First-principles data

- Al(CH3)BrCl* → Al(CH3)Cl* + Br* step on Al-terminated D0₂₃-ZrAl3(110): harmonic transition-state theory on RPBE//rev-vdW-DF2 log₁₀ of the forward rate constant k_f (s⁻¹) at 200 °C 11.9, log₁₀ of the forward rate constant k_f (s⁻¹) at 300 °C 12.0, log₁₀ of the forward rate constant k_f (s⁻¹) at 400 °C 12.1, log10 k_b (s⁻¹ per site, unit coverages) at 300 °C 10.6, log10 γ at 300 °C, γ = reaction probability per gas-surface collision 0.0
- amorphous oxide of In and Ga in the atomic ratio 1:1, O atom (bonded to 2 In and 1 Ga at 1.82 to 2.10 Å), sample 8, generated by quenching, no defect introduced: HSE06 on r²SCAN geometries (remark: such values missed their lab check; a learned potential made the glass) electric quadrupole coupling constant C_Q of the O-17 nucleus 4.90 MHz
- α-cristobalite SiO2(101) with 4.9 single silanols per nm², band of the S-H stretch of SH bonded to Hf (one mode per cell) at the reacting site after the step O-Hf(OMe)3* + H2S → O-Hf(OMe)2(SH)* + MeOH (earlier: Hf(OMe)4 monomer binds at O-H and loses OMe as MeOH), 1.6 nm² cell: DFT (PBEsol) (remark: such values missed their lab check in r2SCAN+rVV10; the product may have lower forms) band position (harmonic approximation) 2614 cm^-1
- gaseous MgCp(NEt2), name: (cyclopentadienyl)(diethylamido)magnesium: G0W0@ωB97X-D3(BJ)//ωB97X-D3(BJ) (remark: not checked against measurements) ionisation energy of occupied level 20, counted from the highest, degenerate levels grouped 24.2 eV, ionisation energy of occupied level 21, counted from the highest, degenerate levels grouped 26.5 eV, ionisation energy of occupied level 22, counted from the highest, degenerate levels grouped 27.0 eV
- chlorine loss from adsorbed SiHCl3 (SiHCl3* → SiHCl2* + Cl*) on the Si-terminated C54-TiSi2(111) slab carrying 4.4 preadsorbed CH3CH(CH3)O/nm², cell cross-section 1.36 nm^2: rev-vdW-DF2 (remark: the layer has a lower arrangement that the search missed; the surface itself rearranges; counts from the reactant's rearranged layer; the search may have missed a lower arrangement of the layer; the barrier may be too low, as DFT didn't follow the whole path; a lower path may have been missed) breaking Cl-Si bond distance at the TS 2.62 Å, imaginary frequency of the transition state (magnitude, rigid slab) 138 cm^-1, net atomic Bader charges summed over the adsorbate in the transition state -0.64 e, change in forward activation energy on including zero-point energy -0.07 eV
- iodine-doped In2O3 (Ia-3) with [I_O] = 1.9×10²¹ cm⁻³ (4.17% of that sublattice), periodic neutral impurities, r2SCAN lattice of the undoped host, spin-orbit coupling neglected: r2SCAN meta-GGA (remark: not checked against measurements) ΔE on doping of the lowest split VBM level -0.188 eV, spectral weight of the lowest VBM-derived level 14 %, doping shift ΔE_v of the second-lowest-energy component of the split VB edge -0.099 eV, spectral weight (SW) of the second lowest of the levels split from the top of the valence band 7 %, doping shift of the third-lowest level of the split valence-band edge -0.028 eV, SW of the third-lowest valence-band-edge sublevel 51 %
- Si(100)-2×1 fully covered by Cl-Si-Si-Cl dimers, one impact of a neutral 75 eV Ar atom, at normal incidence, aiming point 0.1 Å from the highest-lying atom (Cl), impact line 0.10 Å from Cl 1.9 Å higher than the top and 0.67 Å from Si at the top, slab temperature 0 K, depths taken below the host's highest atom, negative above it: r²SCAN molecular dynamics (remark: one trajectory, not a mean) instantaneous projectile kinetic energy (t = 0.7 fs) 75.01 eV, instantaneous projectile kinetic energy (t = 4.1 fs) 74.94 eV, instantaneous projectile kinetic energy (t = 7.5 fs) 73.92 eV, instantaneous projectile kinetic energy (t = 11 fs) 66.77 eV, instantaneous projectile kinetic energy (t = 15 fs) 30.93 eV, instantaneous projectile kinetic energy (t = 16 fs) 17.85 eV
- product complex (PC) for the ligand exchange Nb(C2H5)F4(g) + Zn(C2H5)2(g) → Nb(C2H5)2F3(g) + Zn(C2H5)F(g), singlet state: PW6B95-D3(BJ)//ωB97X-D3(BJ) (remark: not checked against measurements) enthalpy relative to the separated reactants at 298 K -47.8 kJ/mol
- reaction Rh(MeCp)(chd)* → Rh(cyclo[CH2CHCHCHCHCH])(MeCp)* + H* on Rh(111) precovered with 10.2 H per nm², 1.57 nm² cell, chd: 1,3-cyclohexadiene: RPBE//rev-vdW-DF2 (remark: any barrier to entering the layer is left out) transition-state energy referenced to the vapor-phase reactant 1.32 eV
- amorphous oxide of In and Zn in the atomic ratio 1:5, Zn atom (bonded to 5 O; to 4 O without the defect; 3.70 Å from the defect) at an O vacancy with one H 2.6 Å away (charge +1; as H on metal; the missing O was bonded to 1 In and 3 Zn; the metals nearest to the vacant site are Zn at 2.4 Å, Zn at 2.6 Å, Zn at 2.7 Å, In at 2.9 Å and Zn at 3.1 Å): LAK on r²SCAN geometries (remark: such values missed their lab check; a learned potential made the glass; includes a lasting rearrangement of the glass) ⁶⁷Zn C_Q -24.0 MHz
- sapphire (aluminum oxide), P_Al, q = -2, point group C3: r2SCAN meta-GGA average distance between the defect P atom and 3 neighboring O atoms 1.930 Å, total magnetic moment (spin contribution) 0 Bohr magnetons
- NaCl-type GaN with 4.17% Li and 4.17% Nb substitution on the cation sublattice, zero external stress, random alloy modelled by one Ga44Li2Nb2N48 SQS: r²SCAN+rVV10 (remark: this method missed its lab check) total energy relative to the wurtzite structure 740.3 meV per formula unit